{"compound": "H-terminated Si(110) (one H per surface Si atom)", "system": "etch step (*Si)(*SiH)2SiF + HF(g) + H2O(g) → (*SiH)2SiF2 + *SiH + H2O(g) (HF breaking the Si-Si back bond, with H2O as the proton's relay), lateral cell size: 1.25 nm²", "method": "r2SCAN+rVV10", "change in supercell dipole along the outward surface normal, from the pre-reaction surface to the post-reaction surface free of gaseous products [e Å]": -0.15}
{"compound": "Ge(100)-(2×1), with one H on each dimer atom", "system": "etch step (*Ge)2(*GeH)GeF + HF(g) + NH3(g) → (*Ge)2GeF2 + *GeH2 + NH3(g) (HF breaking the Ge-Ge dimer bond, with NH3 as the proton's relay), 1.28 nm² cell", "method": "r2SCAN+rVV10", "change in supercell dipole along the outward surface normal, from the pre-reaction surface to the post-reaction surface free of gaseous products [e Å]": -0.03}
{"compound": "amorphous SiO2 terminated with free OH groups at 1.4 per nm²", "system": "etch step (*O)3Si(OH) + HF(g) → (*O)2SiF(OH) + *OH (HF breaking the Si-O back bond), Si site with initial Si-O bond lengths of 1.62, 1.63, 1.65 and 1.66 Å, cleavage of the 1.66 Å bond, 1.45 nm² surface cell", "method": "r2SCAN+rVV10", "remark": "one patch of a glass that a learned potential made; one site of one small amorphous model; the surface is metastable, as it has a lower form", "dipole change Δμ per cell along the outward surface normal (adsorbed-product state minus starting surface) [e Å]": 0.04}
{"compound": "Si0.5Ge0.5(100)-(2×1), with one Cl on each dimer atom", "system": "etch step (*Ge)2(*SiCl)GeCl + HCl(g) → (*Ge)(*SiCl)GeCl2 + *GeH (HCl breaking the Ge-Ge back bond), at the Ge that starts bonded to Cl at 2.16, Ge at 2.44, Ge at 2.45 and Si at 2.47 Å, whose 2.45 Å bond breaks, 1.22 nm² cell", "method": "r2SCAN+rVV10", "remark": "one random arrangement of the alloy", "change in outward dipole moment per cell from the initial surface to the transition state [e Å]": 0.07, "partial atomic charge (Hirshfeld) of the reacting Cl in the transition structure [e]": 0.03, "partial atomic charge (Hirshfeld) of the reacting H in the transition structure [e]": 0.03, "dipole change Δμ per cell along the outward surface normal (adsorbed-product state minus starting surface) [e Å]": -0.04}
{"compound": "bare GaP(110)", "system": "reaction Ga(CH3)3(g) → Ga(CH3)2* + CH3* (dissociative adsorption; Ga(CH3)2 goes to the P atom and CH3 to the Ga atom) at two bonded surface atoms (bare Ga and bare P), computational cell spanning 1.25 nm^2", "method": "r2SCAN+rVV10", "change in the cell's outward dipole (with the products adsorbed, from the surface before the step) [e Å]": 0.35}
{"compound": "β-Si3N4(0001) (NH2: 6.0 nm⁻², NH: 6.0 nm⁻²)", "system": "etch step (*N)2(*NH)Ge(NH2) + HF(g) → (*N)2(*NH)GeF + NH3(g) (HF replacing NH2; Ge in place of the reacting Si atom), lateral cell size: 1.50 nm²", "method": "r2SCAN+rVV10", "remark": "the saddle covers only a later part of the step", "change in outward dipole moment per cell from the initial surface to the transition state [e Å]": -0.03}
{"compound": "(10-10) face of GaN with no preadsorbed species", "system": "etch step PF3(g) → F (on 1 Ga) + PF2 (on 1 Ga and 1 N) (PF3 breaking its P-F bond), lateral cell size: 0.99 nm²", "method": "r2SCAN+rVV10", "remark": "the saddle covers only a later part of the step", "change in outward dipole moment per cell from the initial surface to the transition state [e Å]": -0.16}